Simulation summary

At the r2SCAN+U+rVV10 level, KNaMn2O4 (space group P21/m) shows an E$_{form}$ of -1.99 eV per atom.
At the HSEsol level, LiSrGeSe3 (space group P-31m) shows a calculated smallest direct gap of 2.47 eV, a crystallographic density D$_{x}$ of 4.48 g cm⁻³ and an energy above the convex hull of competing phases of 65 meV/atom.
At the r2SCAN+rVV10 level, K35PtF39 (space group P4/m) shows a net magnetic moment μ of 0.00 μ_B/atom.
According to r2SCAN+U, Cl$_{4}$MnNa (space group P2$_{1}$/c) has a crystallographic density D$_{x}$ of 2.55 g cm⁻³.
According to r2SCAN with spin-orbit coupling, BaCaSn (space group Pnma) has a VBM spin splitting (r2SCAN) of 0.000 meV, a Rashba parameter at the VBM (r2SCAN) of 0.00 eV Å, a CBM spin splitting (r2SCAN) of 0.000 meV, a r2SCAN Rashba coefficient α$_{R}$ at the CBM of 0.00 eV Å and a valley splitting at the valence band maximum (r2SCAN) of 0.000 meV.
According to DFT-r2SCAN, Ca2PtAu (space group Fm-3m) has a net magnetic moment μ of 0.00 μ_B/atom.
At the GW (G0W0 from HSE06) level, Cl$_{6}$NNa$_{3}$ (space group P$\bar{1}$) (start: HSE06) shows a calculated band-gap energy of 6.54 eV.
At the DFT-HSE06 level, Hf$_{4}$S$_{8}$Sn$_{3}$Te$_{3}$ (space group P3) shows a calculated band-gap energy of 0.30 eV.
At the rev-vdW-DF2 level, Br$_{2}$HHo (space group P6$_{3}$/mmc) (remark: 4f moments left out) shows an isolated-layer net areal moment density m/A of 0 μB per nm².
At the r2SCAN+U level, Br$_{3}$MnRb (space group P6$_{3}$/mmc) shows a net magnetic moment μ of 0.00 μ_B/atom.
At the DFT-r2SCAN level, RbGa11O17 (space group P63/mmc) shows an E$_{form}$ of -2.09 eV per atom.
According to DFT-HSE06, Be$_{2}$N$_{2}$Zn (space group P$\bar{3}$m1) has an E$_{form}$ of -0.67 eV per atom.